Task: estimate the SevenNet-0 (machine-learned potential) result for intermetallic Sr3CaCu2 [P4/mmm, No. 123].
Answer: lowest q = 0 optical phonon frequency ν_opt (minus sign if imaginary) 31.90 cm^-1

Task: estimate the N12 result for Sn6Si3Ge [R3m, No. 160].
Answer: lowest q = 0 optical phonon frequency ν_opt (minus sign if imaginary) 31.42 cm^-1

Q: What does r²SCAN give for MnFe7 [Fm-3m]?
A: The lowest q = 0 optical phonon frequency ν_opt (minus sign if imaginary) is 113.1 cm^-1.

Task: estimate the r²SCAN result for Zn4Si3GeN8 [P1].
Answer: lowest q = 0 optical phonon frequency ν_opt (minus sign if imaginary) 141.2 cm^-1, average high-frequency dielectric constant 4.943 and direction-averaged n(0) 2.223

Task: estimate the GGA-PBEsol result for Au2MgSiO4 [C2/m].
Answer: lowest q = 0 optical phonon frequency ν_opt (minus sign if imaginary) 74.83 cm^-1

Task: estimate the LDA result for InGa3Sb4 (indium gallium antimonide) [R3m, No. 160].
Answer: lowest q = 0 optical phonon frequency ν_opt (minus sign if imaginary) 31.25 cm^-1

Task: estimate the PET-MAD-S 1.6 (machine-learned potential) result for Sn2GeSi2 [R-3m, No. 166] (+1.6% (0001) biaxial strain, out-of-plane dimension fixed).
Answer: lowest q = 0 optical phonon frequency ν_opt (minus sign if imaginary) 33.19 cm^-1

Task: estimate the r2SCAN+D3(BJ) result for carbon subsulfide (C3S2) [Cmce, No. 64] (pressure: 2 GPa).
Answer: lowest q = 0 optical phonon frequency ν_opt (minus sign if imaginary) 41.04 cm^-1

Q: What does GGA-PBEsol give for LiSnN (lithium tin nitride) [P6_3mc, No. 186]?
A: The lowest q = 0 optical phonon frequency ν_opt (minus sign if imaginary) is 28.06 cm^-1, the average κL at room temperature is 6.549 W m⁻¹ K⁻¹, the κL (⊥ c, 300 K) is 8.261 W m⁻¹ K⁻¹, the κL along the c axis at room temperature is 3.124 W m⁻¹ K⁻¹ and the direction-averaged lattice contribution to the thermal conductivity at room temperature with every element isotopically pure is 6.655 W m⁻¹ K⁻¹.

Task: estimate the PET-OMat-S (machine-learned potential) result for LiGePSe [R3m].
Answer: lowest q = 0 optical phonon frequency ν_opt (minus sign if imaginary) 59.27 cm^-1

Q: What does GGA-PBEsol give for Li3NbSeTe3 [R3m, No. 160]?
A: The lowest q = 0 optical phonon frequency ν_opt (minus sign if imaginary) is -44.84 cm^-1.

Q: What does GGA-PBEsol give for intermetallic CaAuZn2Sn [I4mm, No. 107] (using the CaAuZn2Ge cell parameters)?
A: The lowest q = 0 optical phonon frequency ν_opt (minus sign if imaginary) is 32.78 cm^-1.